DFT results

We ran r2SCAN+SOC on cadmium at the palladium position (Cd_{Pd}) in L12 TiPd3 (1 out of 24) and found that its substitution energy E_sub is 1.6 eV.
We ran DFT-PBEsol on Y2PdGe (space group P2_1/m) and found that its atomic volume is 22 Å3/atom.
When a (010) thin film of Co5NiGa6 (~12 Å thick ({110} of the parent cubic lattice), outermost Co replaced by Rh) is calculated with hybrid DFT (HSE06), the average DOS within approximately ±0.2 eV of the Fermi level is 0.234 states/eV per atom.
We ran MACE-MPA-0 (machine-learned potential) on Sc5Sb4S (space group Immm) and found that its atomic volume is 24 Å3/atom.
We ran MS-B86bl on Pt6Al8Si (space group R-3) and found that its average DOS within approximately ±0.4 eV of the Fermi level is 0.180 states/eV per atom.
We ran r2SCAN+rVV10 on BaPd6Sb4 (space group P-6m2) and found that its average DOS within approximately ±0.4 eV of the Fermi level is 0.454 states/eV per atom.
When O substituting for S in Cu2ZnSnS4 (space group I-42m) (1 in 16) is calculated with HSE03, the calculated maximum gap around the Fermi energy is 0.866 eV and the calculated E_LUMO − E_HOMO is 0.866 eV.
We ran DFT-PBEsol on a (110) film of Cr3Pd2 (about 8 Å thick, with Fe for the outermost Cr) (remark: doubtful) and found that its magnetic moment per atom is 0.2 μ_B/atom.
When a neutral nickel-site vacancy (V_{Ni}) (site 2 of 2) in Ti6Ni7Al16 (space group Fm-3m) (29-atom supercell, referenced to the pure elements) is calculated with DFT-PBEsol, the energy of formation is 2.6 eV.
When Ti3Ir2In3 (space group P-62m) is calculated with PET-MAD-S 1.6 (machine-learned potential) (remark: without LO-TO splitting), the top zone-centre optical mode is 335 cm^-1.
When chlorine at the selenium position (Cl_{Se}) (site 2 of 4) in a sheet of Hf2ZrTiSe8 (1 out of 16) is calculated with DFT (r2SCAN), the substitution energy E_sub is -0.7 eV.
When the (110) surface of MnFe2B (space group I-4) (11.8 Å film) is calculated with DFT (r2SCAN), the average DOS within approximately ±0.2 eV of the Fermi level is 0.600 states/eV per atom, the degree of spin polarisation around E_F is -18.90 % and the largest local spin magnetic moment μ_spin is 3.675 μ_B.